DFT results

Crystal & System & Functional & Remark & Reaction energy of the ligand's uptake [eV] \\
\hline
amorphous ZrF4 & reaction Zr(PMe3)* + PMe3(g) → Zr(PMe3)2* at a top Zr atom (originally bonded to 6 F), 1.39 nm² cell & r2SCAN+rVV10 & not checked against measurements; a state may be metastable; one site of one small amorphous model & -0.97 \\
($\bar{1}$11)-oriented HfF$_{4}$ surface & reaction HfCl3* + F* + HCl(g) → HfCl4* + HF(g) at a top Hf atom (originally bonded to 6 F), 1.78 nm² cell & HSE06-D3(BJ)//r2SCAN+rVV10 & not checked against measurements; a state may be metastable & 0.74 \\
fivefold-coordinated site on GaF$_{3}$(01$\bar{1}$2) & reaction Ga(dmae)2* + F* + Hdmae(g) → Ga(dmae)3* + HF(g) (dmae = 2-dimethylaminoethoxide) at a top Ga atom (originally bonded to 5 F), 2.01 nm² cell & ωB97M-V//r2SCAN+rVV10 & not checked against measurements; a state may be metastable & -0.15 \\
m-ZrO$_{2}$($\bar{1}$11), clean surface & reaction Zr(tfac)3* + Htfac(g) → Zr(tfac)4* + H* (on O) (tfac = trifluoroacetylacetonate) at a top Zr atom (originally bonded to 6 O), 1.33 nm² cell & r2SCAN+rVV10 & not checked against measurements; a state may be metastable; crowded by its periodic images & -1.60 \\